Relaxed structures from a DFT study of interstitial H near the interface of orthorhombic HfO2(100) on amorphous SiO2

They can include metastable forms and reference structures, such as a clean host or a free molecule. Learned potentials proposed many of the starting structures, and made any amorphous part.

A periodic cell (HHf50O174Si37, net moment 1 μB), relaxed in r2SCAN:
262
Lattice="11.2608 0 0 0.0512 11.2991 0 0 0 25.829" pbc="T T T"
O 9.643 7.995 0.002
O 11.141 10.243 0.05
O 6.719 1.1 0.097
O 2.872 6.03 0.172
O 4.93 7.66 0.215
O 0.334 6.778 0.33
O 7.229 8.866 0.266
O 9.278 1.969 0.386
O 4.868 4.165 0.402
O 2.431 10.93 0.383
Hf 2.4 1.851 0.945
Hf 9.075 4.138 0.964
Hf 1.088 4.974 0.959
Hf 3.542 9.312 1.086
Hf 11.248 8.589 1.193
Hf 6.803 10.72 1.232
Hf 5.884 2.809 1.325
Hf 4.619 5.888 1.289
Hf 8.192 7.402 1.399
Hf 10.424 0.625 1.453
O 8.749 10.719 1.749
O 4.23 1.608 1.762
O 10.869 3.725 1.86
O 6.554 6.202 1.868
O 1.851 8.438 1.893
O 7.664 3.341 2.411
O 2.023 3.404 2.43
O 5.328 10.069 2.389
O 0.95 1.103 2.451
O 8.855 5.607 2.579
O 4.153 7.896 2.641
O 9.89 7.915 2.553
O 6.471 1.035 2.699
O 3.215 5.582 2.66
O 10.994 10.202 2.683
O 5.288 4.006 3.017
O 0.723 6.127 2.951
O 7.483 8.627 3.005
O 3.022 10.688 3.015
O 9.772 1.633 3.135
Hf 4.604 0.528 3.589
Hf 0.268 2.857 3.615
Hf 7.03 5.112 3.637
Hf 2.419 7.312 3.612
Hf 9.235 9.671 3.712
Hf 7.918 1.825 4.009
Hf 3.423 4.069 4.008
Hf 10.266 6.292 4.014
Hf 5.635 8.572 3.955
Hf 1.266 10.847 3.978
O 3.479 1.967 4.447
O 10.297 4.231 4.52
O 5.793 6.506 4.472
O 1.245 8.759 4.5
O 8.056 11.066 4.519
O 0.507 1.296 5.019
O 7.266 3.57 5.046
O 9.526 8.087 5.047
O 5.041 10.331 5.009
O 2.734 5.816 5.112
O 1.669 3.547 5.21
O 8.428 5.818 5.2
O 3.92 8.063 5.237
O 6.143 1.308 5.292
O 10.668 10.351 5.25
O 4.65 4.254 5.717
O 0.165 6.518 5.73
O 6.911 8.799 5.688
O 2.45 11.05 5.72
O 9.112 2.028 5.761
Hf 2.293 1.804 6.264
Hf 9.064 4.084 6.28
Hf 4.551 6.335 6.263
Hf 0.07 8.611 6.256
Hf 6.819 10.868 6.265
Hf 10.318 0.64 6.598
Hf 5.832 2.878 6.648
Hf 1.355 5.122 6.648
Hf 8.081 7.408 6.582
Hf 3.636 9.648 6.601
O 6.394 6.205 7.101
O 1.91 8.522 7.124
O 4.11 1.733 7.174
O 10.892 3.956 7.159
O 8.634 10.787 7.155
O 0.829 1.137 7.581
O 9.862 7.935 7.628
O 5.394 10.207 7.64
O 7.607 3.431 7.702
O 3.144 5.643 7.678
O 8.746 5.668 7.817
O 4.264 7.946 7.835
O 10.993 10.178 7.801
O 6.499 1.157 7.938
O 1.983 3.378 7.907
O 0.762 6.235 8.345
O 7.496 8.524 8.334
O 9.734 1.735 8.422
O 5.235 3.938 8.416
O 3.066 10.776 8.367
Hf 4.722 0.644 8.936
Hf 0.18 2.879 8.927
Hf 6.92 5.202 8.89
Hf 2.496 7.405 8.859
Hf 9.187 9.707 8.859
Hf 1.215 10.791 9.129
Hf 10.165 6.406 9.167
Hf 7.896 1.921 9.328
Hf 3.41 4.03 9.327
Hf 5.677 8.674 9.275
O 1.2 8.731 9.639
O 5.669 6.574 9.67
O 10.266 4.33 9.812
O 8.217 11.211 9.933
O 3.504 1.952 9.959
O 0.615 1.224 10.091
O 2.712 5.817 10.236
O 9.555 8.145 10.216
O 5.119 10.432 10.239
O 10.659 10.347 10.335
O 7.265 3.704 10.387
O 8.372 5.957 10.376
O 3.861 8.168 10.504
O 6.144 1.452 10.589
O 1.585 3.534 10.595
O 4.624 4.288 11.034
O 11.252 6.545 11.006
O 6.957 8.915 10.954
O 9.097 2.197 11.142
O 2.242 10.817 11.094
Hf 4.441 6.381 11.417
Hf 0.127 8.641 11.418
Hf 2.16 1.558 11.484
Hf 9.001 4.263 11.474
Hf 6.708 10.927 11.639
Hf 9.952 0.412 11.66
Hf 1.223 5.257 11.83
Hf 8.206 7.537 11.825
Hf 5.889 3.043 12.082
O 6.36 6.326 12.138
O 1.822 8.213 12.272
Hf 3.35 9.482 12.256
O 10.804 3.98 12.497
O 0.283 1.476 12.599
O 8.439 11.029 12.561
O 3.006 5.786 12.802
O 3.474 1.006 12.912
O 9.873 8.156 12.866
O 10.97 10.29 12.914
O 8.761 5.786 12.967
O 5.174 10.35 13.049
O 6.086 1.261 13.099
O 4.605 7.717 13.135
O 1.886 3.282 13.225
O 7.456 3.781 13.201
Si 0.275 2.868 13.398
O 7.276 8.235 13.534
O 4.535 3.417 13.558
Si 6.084 7.195 13.551
Si 4.782 0.508 13.744
O 0.797 5.846 13.754
Si 10.326 9.252 14
Si 7.803 5.128 14.126
O 2.729 9.86 14.129
Si 3.153 3.505 14.346
Si 2.281 6.112 14.291
O 6.465 5.976 14.6
O 0.341 8.695 14.806
O 10.986 2.676 14.858
Si 1.918 8.911 15.134
O 9.204 9.58 15.12
O 2.883 4.874 15.151
O 2.578 7.428 15.151
O 4.737 0.674 15.371
O 2.816 2.333 15.417
O 8.689 4.953 15.465
O 0.377 0.28 15.95
Si 11.011 1.742 16.179
Si 4.053 1.827 16.321
O 9.506 7.321 16.434
O 5.001 3.158 16.481
O 9.458 1.536 16.592
Si 9.229 8.915 16.614
Si 9.389 5.736 16.712
O 1.863 9.516 16.655
O 10.783 4.98 17.056
Si 0.624 10.443 17.116
O 0.537 2.589 17.308
O 7.435 3.057 17.283
O 7.814 9.132 17.428
O 10.485 9.628 17.376
Si 5.975 3.578 17.706
O 3.585 1.404 17.818
Si 8.628 2.146 17.836
Si 11.035 3.767 18.116
O 8.597 5.529 18.09
O 6.059 5.143 18.15
O 0.99 11.257 18.471
O 7.974 0.944 18.686
O 9.67 3.065 18.685
Si 7.087 8.882 18.884
O 5.454 2.739 18.979
Si 7.315 5.777 19.004
O 5.465 9.012 19.135
Si 4.158 1.834 19.293
O 7.325 7.351 19.294
O 0.663 4.25 19.35
O 1.196 6.845 19.652
O 7.775 9.921 19.92
Si 0.364 10.912 19.918
O 10.073 11.222 19.901
Si 8.448 0.062 19.957
O 4.545 0.477 20.06
O 0.555 9.336 20.077
O 3.073 8.616 20.317
O 3.261 2.664 20.384
O 7.46 5.042 20.433
Si 1.151 5.386 20.357
Si 1.533 8.168 20.53
Si 4.672 8.722 20.542
O 2.65 5.116 20.876
O 0.951 0.469 21.115
O 5.093 4.346 21.232
O 8.137 0.864 21.324
O 5.201 7.393 21.31
Si 3.567 3.915 21.409
Si 6.88 1.861 21.618
O 4.992 9.864 21.646
Si 4.605 0.13 21.652
Si 6.595 4.63 21.738
O 0.198 5.453 21.671
O 1.093 7.879 22.067
O 3.215 0.397 22.373
O 5.722 1.02 22.415
O 7.245 3.276 22.374
Si 1.652 0.666 22.542
Si 0.458 6.578 22.817
O 6.503 5.794 22.858
Si 5.454 7.034 22.873
O 3.34 3.691 23.004
O 1.364 2.147 23.136
H 9.111 1.447 23.395
O 4.068 6.704 23.622
O 10.354 6.757 23.658
O 6.15 8.249 23.715
O 1.169 10.897 23.65
O 8.291 1.255 23.858
O 1.608 6.185 23.865
Si 2.493 2.86 24.11
Si 2.812 6.96 24.647
O 3.296 1.743 24.934
O 2.632 8.489 25.143
Si 5.856 8.7 25.22
Si 1.123 11.079 25.24
Si 7.954 1.934 25.266
Si 10.14 6.443 25.25
O 1.867 3.586 25.478
O 10.634 4.792 25.504
O 7.438 3.435 25.582
O 5.181 10.123 25.608
O 0.567 1.252 25.756
O 8.594 5.905 25.801

A periodic cell (HHf50O174Si37, net moment 1 μB), relaxed in r2SCAN:
262
Lattice="11.2608 0 0 0.0512 11.2991 0 0 0 25.829" pbc="T T T"
O 11.17 10.207 0.034
O 6.725 0.962 0.112
O 2.874 5.994 0.135
O 9.644 7.963 0.05
O 9.323 1.86 0.201
O 4.933 7.592 0.202
O 0.359 6.776 0.31
O 7.25 8.791 0.253
O 4.843 4.111 0.376
O 2.463 10.904 0.393
Hf 9.101 4.117 0.919
Hf 2.383 1.848 0.958
Hf 1.103 4.985 0.993
Hf 3.548 9.271 1.082
Hf 11.226 8.564 1.21
Hf 4.598 5.829 1.287
Hf 6.824 10.564 1.333
Hf 5.834 2.791 1.381
Hf 10.45 0.617 1.458
Hf 8.17 7.32 1.48
O 8.797 10.759 1.738
O 4.202 1.598 1.789
O 10.899 3.624 1.785
O 6.545 6.137 1.815
O 1.851 8.409 1.872
O 7.652 3.299 2.384
O 2.019 3.381 2.447
O 5.226 10.05 2.388
O 0.963 1.088 2.456
O 8.977 5.475 2.478
O 3.136 5.556 2.615
O 4.151 7.841 2.638
O 9.868 7.929 2.596
O 6.45 0.988 2.72
O 11.008 10.202 2.677
O 0.679 6.118 2.933
O 7.415 8.883 2.876
O 5.253 4.039 2.979
O 2.993 10.672 3.046
O 9.762 1.634 3.109
Hf 4.574 0.505 3.601
Hf 0.249 2.856 3.612
Hf 7.083 5.169 3.607
Hf 2.391 7.298 3.598
Hf 9.24 9.703 3.705
Hf 7.899 1.836 4.005
Hf 3.41 4.067 4.005
Hf 10.198 6.309 4.01
Hf 5.622 8.551 3.957
Hf 1.257 10.848 3.994
O 3.477 1.971 4.458
O 10.295 4.216 4.514
O 5.764 6.5 4.475
O 1.231 8.752 4.494
O 8.076 11.089 4.543
O 0.498 1.304 5.02
O 7.262 3.579 5.043
O 5.045 10.32 5.013
O 2.727 5.815 5.094
O 9.494 8.115 5.061
O 1.664 3.55 5.215
O 8.455 5.796 5.23
O 3.904 8.068 5.235
O 6.139 1.308 5.3
O 10.671 10.356 5.253
O 4.634 4.25 5.718
O 0.151 6.523 5.714
O 6.913 8.792 5.66
O 2.45 11.057 5.732
O 9.111 2.025 5.755
Hf 4.548 6.33 6.249
Hf 0.062 8.606 6.249
Hf 2.292 1.813 6.267
Hf 9.065 4.067 6.28
Hf 6.821 10.868 6.259
Hf 10.313 0.642 6.597
Hf 5.834 2.887 6.636
Hf 1.341 5.13 6.635
Hf 8.079 7.409 6.581
Hf 3.633 9.648 6.6
O 6.388 6.207 7.101
O 1.902 8.526 7.125
O 4.108 1.74 7.179
O 10.893 3.961 7.163
O 8.631 10.79 7.162
O 0.825 1.14 7.583
O 9.858 7.936 7.632
O 5.393 10.208 7.637
O 7.603 3.432 7.707
O 3.132 5.648 7.669
O 8.739 5.671 7.827
O 4.26 7.95 7.839
O 10.991 10.18 7.802
O 6.499 1.159 7.94
O 1.981 3.382 7.912
O 0.756 6.243 8.34
O 7.491 8.53 8.328
O 9.732 1.743 8.423
O 5.232 3.946 8.417
O 3.066 10.777 8.373
Hf 4.721 0.648 8.93
Hf 0.181 2.882 8.927
Hf 6.916 5.207 8.886
Hf 2.492 7.406 8.851
Hf 9.186 9.71 8.856
Hf 1.214 10.794 9.125
Hf 10.16 6.409 9.163
Hf 7.891 1.928 9.324
Hf 3.409 4.034 9.321
Hf 5.672 8.679 9.272
O 1.205 8.736 9.644
O 5.667 6.58 9.675
O 10.267 4.335 9.814
O 8.221 11.217 9.94
O 3.507 1.956 9.965
O 0.62 1.226 10.093
O 2.714 5.822 10.235
O 9.553 8.149 10.219
O 5.126 10.438 10.235
O 10.659 10.35 10.334
O 7.263 3.711 10.391
O 8.37 5.963 10.38
O 3.861 8.174 10.516
O 6.145 1.459 10.592
O 1.586 3.538 10.602
O 4.62 4.29 11.043
O 11.254 6.551 11.005
O 6.957 8.918 10.956
O 9.097 2.204 11.143
O 2.247 10.819 11.102
Hf 4.442 6.386 11.418
Hf 0.127 8.646 11.413
Hf 2.165 1.559 11.484
Hf 9.004 4.269 11.469
Hf 6.71 10.932 11.634
Hf 9.949 0.418 11.652
Hf 1.226 5.264 11.825
Hf 8.205 7.543 11.822
Hf 5.89 3.048 12.08
O 6.36 6.331 12.144
O 1.814 8.219 12.288
Hf 3.345 9.48 12.265
O 10.81 3.989 12.492
O 0.281 1.482 12.599
O 8.442 11.032 12.563
O 3.005 5.793 12.808
O 3.471 1.013 12.929
O 9.873 8.165 12.868
O 10.975 10.3 12.909
O 8.765 5.792 12.965
O 5.171 10.354 13.049
O 6.09 1.265 13.098
O 4.604 7.719 13.147
O 1.897 3.276 13.236
O 7.457 3.786 13.206
Si 0.282 2.877 13.388
O 7.278 8.24 13.539
O 4.544 3.415 13.578
Si 6.084 7.2 13.555
Si 4.788 0.512 13.743
O 0.794 5.843 13.758
Si 10.323 9.268 13.991
Si 7.805 5.135 14.119
O 2.731 9.859 14.149
Si 2.277 6.112 14.295
Si 3.159 3.501 14.358
O 6.469 5.982 14.606
O 0.327 8.718 14.822
O 11.006 2.702 14.856
Si 1.908 8.914 15.146
O 9.195 9.609 15.107
O 2.88 4.874 15.157
O 2.556 7.426 15.168
O 4.761 0.677 15.376
O 2.838 2.338 15.453
O 8.698 4.969 15.458
O 0.398 0.298 15.943
Si 11.043 1.766 16.167
Si 4.087 1.822 16.334
O 9.508 7.35 16.421
O 5.019 3.161 16.512
O 9.489 1.555 16.579
Si 9.215 8.941 16.594
Si 9.405 5.763 16.688
O 1.841 9.518 16.675
O 10.801 5.011 17.036
Si 0.606 10.46 17.113
O 0.563 2.617 17.3
O 7.47 3.092 17.258
O 7.793 9.144 17.408
O 10.451 9.671 17.378
Si 6.013 3.599 17.705
Si 8.662 2.183 17.808
O 3.684 1.382 17.855
Si 11.06 3.802 18.096
O 6.075 5.171 18.122
O 8.621 5.565 18.078
O 0.943 11.295 18.469
O 8.003 0.977 18.657
O 9.695 3.096 18.671
Si 7.074 8.896 18.864
O 5.559 2.766 19.019
Si 7.329 5.803 18.973
O 5.459 9.04 19.146
Si 4.254 1.859 19.312
O 0.675 4.295 19.333
O 7.317 7.37 19.291
O 1.267 6.877 19.659
Si 8.441 0.078 19.91
O 7.778 9.941 19.892
Si 0.36 10.929 19.926
O 0.547 9.349 20.043
O 10.065 11.262 20.001
O 4.758 0.569 20.133
O 3.285 2.656 20.359
O 7.462 5.036 20.39
Si 1.155 5.418 20.357
O 3.077 8.703 20.377
Si 1.54 8.208 20.544
Si 4.684 8.751 20.565
O 2.629 5.096 20.909
O 0.992 0.452 21.122
O 5.078 4.326 21.19
O 8.041 0.894 21.254
O 5.199 7.405 21.304
Si 3.554 3.895 21.412
O 0.167 5.509 21.641
Si 4.674 0.151 21.694
Si 6.569 4.634 21.666
O 5.061 9.89 21.666
O 1.061 7.927 22.068
O 3.264 0.44 22.347
Si 7.177 1.682 22.304
O 7.22 3.261 22.261
Si 1.691 0.667 22.55
O 5.761 1.017 22.562
O 6.502 5.766 22.811
Si 0.442 6.61 22.813
Si 5.455 7.013 22.865
O 3.373 3.652 23.006
O 1.38 2.145 23.132
H 9.091 1.238 23.517
O 4.072 6.66 23.594
O 1.23 10.883 23.648
O 8.153 1.378 23.728
O 10.348 6.779 23.664
O 6.156 8.215 23.709
O 1.614 6.186 23.817
Si 2.506 2.85 24.13
Si 2.818 6.938 24.626
O 3.302 1.719 24.936
O 2.663 8.47 25.107
Si 5.871 8.637 25.232
Si 1.164 11.04 25.248
Si 10.137 6.442 25.26
Si 7.882 1.877 25.361
O 1.874 3.574 25.487
O 10.653 4.795 25.497
O 7.387 3.37 25.576
O 5.199 10.057 25.624
O 0.599 1.217 25.743
O 8.589 5.874 25.765

A periodic cell (HHf50O174Si37, charge -1), relaxed in r2SCAN:
262
Lattice="11.2608 0 0 0.0512 11.2991 0 0 0 25.829" pbc="T T T"
O 8.582 5.876 0.001
O 4.825 7.744 0.042
O 9.575 7.994 0.014
O 6.613 1.191 0.106
O 2.811 6.043 0.15
O 9.21 1.893 0.307
O 0.273 6.762 0.347
O 2.358 10.905 0.37
O 4.838 4.21 0.467
O 6.988 8.657 0.633
Hf 2.4 1.827 0.941
Hf 1.061 4.952 0.933
Hf 9.068 4.108 0.963
Hf 3.482 9.229 0.959
Hf 11.225 8.612 1.143
Hf 6.805 10.734 1.136
Hf 4.627 6.023 1.187
Hf 10.397 0.621 1.433
Hf 5.865 2.84 1.369
Hf 8.197 7.343 1.472
O 8.729 10.666 1.741
O 4.218 1.604 1.772
O 10.873 3.654 1.823
O 6.537 6.114 1.886
O 1.798 8.384 1.901
O 0.954 1.092 2.433
O 7.693 3.332 2.421
O 2.036 3.409 2.422
O 5.508 10.087 2.509
O 8.88 5.564 2.6
O 4.179 7.928 2.572
O 9.963 7.887 2.565
O 6.492 1.067 2.679
O 3.349 5.589 2.663
O 10.999 10.202 2.651
O 0.77 6.032 2.956
O 3.062 10.666 3.004
O 9.767 1.609 3.121
O 5.334 3.861 3.143
O 7.58 8.435 3.191
Hf 4.652 0.503 3.569
Hf 0.288 2.836 3.601
Hf 2.454 7.29 3.575
Hf 7.027 5.082 3.656
Hf 9.246 9.634 3.712
Hf 1.299 10.816 3.941
Hf 7.917 1.806 3.999
Hf 3.45 4.046 3.988
Hf 10.301 6.267 4.006
Hf 5.668 8.572 3.953
O 3.482 1.929 4.454
O 10.314 4.199 4.517
O 5.787 6.472 4.484
O 1.264 8.729 4.492
O 8.06 11.034 4.518
O 0.524 1.271 4.996
O 7.292 3.549 5.073
O 2.748 5.797 5.104
O 9.563 8.065 5.072
O 5.04 10.326 5.05
O 1.683 3.525 5.208
O 8.452 5.798 5.205
O 3.932 8.049 5.21
O 10.685 10.328 5.236
O 6.162 1.292 5.293
O 4.645 4.231 5.748
O 0.184 6.489 5.734
O 6.899 8.784 5.738
O 2.438 11.012 5.723
O 9.134 2.004 5.762
Hf 2.316 1.774 6.239
Hf 4.565 6.319 6.244
Hf 0.093 8.591 6.239
Hf 9.085 4.061 6.272
Hf 6.831 10.85 6.267
Hf 10.341 0.615 6.575
Hf 5.846 2.862 6.643
Hf 1.382 5.097 6.635
Hf 8.102 7.39 6.574
Hf 3.658 9.631 6.589
O 6.409 6.181 7.103
O 1.931 8.492 7.122
O 4.127 1.706 7.177
O 10.913 3.937 7.159
O 8.652 10.767 7.157
O 0.84 1.123 7.571
O 9.882 7.92 7.635
O 7.625 3.415 7.711
O 3.162 5.626 7.682
O 5.412 10.193 7.662
O 8.765 5.652 7.818
O 4.285 7.93 7.827
O 11.016 10.158 7.79
O 6.518 1.14 7.943
O 2.005 3.358 7.909
O 0.781 6.214 8.347
O 9.751 1.717 8.426
O 5.253 3.914 8.43
O 7.518 8.5 8.352
O 3.081 10.759 8.367
Hf 2.512 7.389 8.845
Hf 9.207 9.69 8.848
Hf 4.737 0.627 8.932
Hf 0.196 2.861 8.913
Hf 6.934 5.189 8.881
Hf 1.23 10.777 9.115
Hf 10.184 6.393 9.157
Hf 7.913 1.911 9.32
Hf 3.424 4.018 9.318
Hf 5.691 8.663 9.27
O 1.218 8.715 9.639
O 5.678 6.559 9.672
O 10.281 4.315 9.81
O 8.24 11.198 9.943
O 3.525 1.937 9.967
O 0.641 1.208 10.083
O 2.727 5.804 10.238
O 9.572 8.132 10.221
O 5.132 10.42 10.249
O 10.678 10.334 10.326
O 7.277 3.693 10.392
O 8.386 5.946 10.372
O 3.874 8.158 10.508
O 6.163 1.44 10.592
O 1.6 3.52 10.598
O 4.634 4.276 11.043
O 11.269 6.533 11.005
O 6.967 8.904 10.963
O 9.111 2.188 11.143
O 2.258 10.8 11.097
Hf 4.454 6.371 11.413
Hf 0.143 8.63 11.409
Hf 2.176 1.542 11.477
Hf 9.018 4.253 11.463
Hf 9.956 0.398 11.643
Hf 6.721 10.915 11.638
Hf 1.242 5.245 11.82
Hf 8.219 7.526 11.816
Hf 5.901 3.03 12.073
O 6.372 6.32 12.136
O 1.832 8.205 12.282
Hf 3.36 9.469 12.261
O 10.821 3.972 12.489
O 0.291 1.464 12.589
O 8.453 11.021 12.566
O 3.018 5.779 12.806
O 3.479 0.988 12.923
O 9.882 8.148 12.863
O 10.983 10.282 12.903
O 8.771 5.774 12.961
O 6.097 1.25 13.1
O 4.615 7.708 13.139
O 5.185 10.337 13.059
O 1.905 3.263 13.228
O 7.463 3.769 13.202
Si 0.291 2.857 13.383
Si 6.095 7.188 13.547
O 7.292 8.222 13.538
O 4.549 3.396 13.569
Si 4.795 0.497 13.746
O 0.805 5.83 13.751
Si 10.327 9.252 13.987
Si 7.806 5.119 14.114
O 2.736 9.843 14.146
Si 2.286 6.1 14.291
Si 3.166 3.488 14.352
O 6.468 5.965 14.596
O 11.01 2.68 14.848
O 0.332 8.696 14.812
Si 1.909 8.902 15.144
O 9.198 9.6 15.097
O 2.89 4.861 15.151
O 2.563 7.414 15.165
O 4.76 0.667 15.377
O 2.835 2.322 15.438
O 8.69 4.957 15.457
O 0.387 0.284 15.948
Si 11.032 1.753 16.169
Si 4.08 1.815 16.332
O 9.471 7.342 16.416
O 5.011 3.155 16.499
O 9.476 1.55 16.569
Si 9.191 8.937 16.59
Si 9.381 5.755 16.695
O 1.833 9.507 16.669
O 10.782 5.006 17.029
Si 0.592 10.443 17.117
O 7.458 3.081 17.244
O 0.549 2.614 17.297
O 7.765 9.166 17.384
O 10.441 9.644 17.369
Si 6.003 3.587 17.7
O 3.659 1.386 17.845
Si 8.643 2.164 17.805
Si 11.037 3.796 18.092
O 6.063 5.16 18.108
O 8.603 5.55 18.083
O 0.922 11.268 18.473
O 7.981 0.96 18.64
O 9.677 3.084 18.66
Si 7.044 8.917 18.849
O 5.542 2.752 19.004
Si 7.303 5.809 18.97
O 5.429 9.054 19.145
O 7.288 7.383 19.232
Si 4.234 1.854 19.309
O 0.647 4.306 19.323
O 1.237 6.888 19.677
Si 8.395 0.095 19.937
O 7.761 9.939 19.877
Si 0.319 10.939 19.937
O 10.027 11.268 19.979
O 4.702 0.549 20.112
O 0.522 9.363 20.104
O 3.269 2.67 20.346
O 7.431 5.096 20.405
Si 1.107 5.423 20.364
O 3.057 8.703 20.393
Si 1.522 8.214 20.575
Si 4.669 8.771 20.579
O 2.56 5.085 20.947
O 0.96 0.506 21.091
O 5.034 4.4 21.116
O 7.955 0.901 21.239
O 5.19 7.427 21.314
Si 3.543 3.909 21.399
O 0.096 5.515 21.629
Si 4.664 0.179 21.694
Si 6.521 4.64 21.661
O 5.042 9.91 21.674
O 1.051 7.901 22.097
O 7.154 3.27 22.202
O 3.228 0.431 22.325
Si 7.204 1.681 22.403
Si 1.662 0.7 22.52
O 5.717 1.066 22.534
O 6.411 5.748 22.835
Si 0.391 6.589 22.817
Si 5.412 7.034 22.886
O 3.42 3.656 23.002
O 1.396 2.186 23.105
O 3.975 6.729 23.554
O 1.173 10.932 23.62
O 8.077 1.471 23.748
O 10.299 6.768 23.671
O 6.154 8.206 23.718
O 1.544 6.138 23.839
Si 2.526 2.855 24.107
Si 2.74 6.952 24.61
H 7.042 10.121 24.846
O 3.295 1.711 24.925
O 2.442 8.471 25.099
Si 7.856 1.973 25.242
Si 5.964 8.91 25.17
Si 1.073 11.102 25.211
Si 10.095 6.436 25.265
O 1.893 3.58 25.465
O 10.618 4.774 25.487
O 7.416 3.486 25.602
O 0.544 1.274 25.745
O 5.004 10.158 25.729
O 11.073 10.268 25.82
